Simulation summary

With LAK with a full core hole on r2SCAN geometries, we obtain for an O atom (neighbours Ga at 1.90 Å (which has 4 O), Ga at 1.98 Å (5 O), In at 2.20 Å (5 O), In at 2.23 Å (5 O); 2.24 Å from the defect) at an O vacancy (charge +2; the missing O was bonded to 3 In; nearest metals In at 1.9 Å, In at 2.3 Å, In at 2.3 Å, Ga at 3.0 Å and Ga at 3.5 Å) in a-InGaZnO4 (cooling rate 3 K/ps) (1 eV broadening applied, energy calibrant: measured ZnO peak) (remark: such values missed their lab check; a learned potential made the glass) an O K-edge absorption onset at a cross section of 0.25 Mb of 532.57 eV, an E_centroid (O K-edge XAS, 528–548 eV) of 538.57 eV, an O K-edge XAS peak position (1st of 2 peaks) of 535.0 eV and a photon energy of O K-edge absorption peak 2 of 2 of 538.2 eV.

With r2SCAN with half a core hole, we obtain for an O atom (neighbours In at 2.09 Å (which has 6 O), In at 2.09 Å (6 O), In at 2.13 Å (6 O)) in amorphous ternary oxide containing indium and zinc in a mole ratio of 5 to 1 (defect-free, melt-quenched sample 1, broadened by 1 eV, energy scale aligned to the experimental peak of ZnO) (remark: such values missed their lab check; a learned potential made the glass) an O K-edge absorption onset at a cross section of 0.25 Mb of 531.14 eV, an E_centroid (O K-edge XAS, 528–548 eV) of 538.18 eV, an O K-edge XAS peak position (1st of 3 peaks) of 533.3 eV, a photon energy of O K-edge absorption peak 2 of 3 of 537.8 eV and an energy position of peak 3 of 3 in the O K-edge absorption spectrum of 539.8 eV.